Simulation summary

r2SCAN meta-GGA predicts that the (11-20) surface of Ru3Ir2Ni (P3m1) (8.1 Å film) has a theoretical band gap of 0.0 eV.
HISS predicts that the (010) surface of BaPdCl4 (Pbcn) (12.4 Å film) has an electron affinity χ of 3.6 eV.